- ilmenite-type MgSnO3: PBE+D3(BJ) calculated energy gap 2.39 eV [expt.: MgSnO3 (phase not stated): optical gap 3.38 eV (film, direct allowed, spray-deposited from 1:1 Mg:Sn solution, annealed at 500 C, Tauc plot)]
- VRuSb (space group F-43m), lattice parameters set to NbRuSb values: GGA-PBE isotropic shear modulus μ (Hill approximation) 40.34 GPa, isotropic Young's modulus in the Voigt–Reuss–Hill (VRH) scheme 108.4 GPa, elastic stiffness constant C11 178.2 GPa, elastic stiffness constant C12 84.41 GPa, elastic stiffness constant C44 36.49 GPa
- ordered Cs1.5Rb1.5OBr (space group Fmmm), (001)-plane biaxial strain: +3%: GGA-PBE maximum first-shell Br–neighbour separation r_max 4.151 Å, strain perpendicular to the (001) plane -1.183 %
- YInN2 (space group C2/m): GGA-PBEsol average electron effective mass 0.10 m0